Calculated properties

| Formula | Space group | Case | Functional | Density of states within about 0.2 eV of the Fermi level [states/eV per atom] |
|---|---|---|---|---|
| B2 C2 Mn1 Rh3 | P-6m2, hexagonal | - | PBE | 0.285 |
| Hf1 Nb1 S1 Te3 | P3m1, trigonal | on the lattice of NbReSTe3 | LAK | 0.658 |